Calculations on NbTiMo4 (space group Cmmm) with PBEsol yield a phonon-limited resistivity at 300 K of 6.2 μΩ cm.